formula; symmetry; theory; bulk modulus B [GPa]
NaCd2InS4; Cm; DFT (PBEsol); 47
Sr2TaO4; I4/mmm; MACE-MPA-0 (machine-learned potential); 127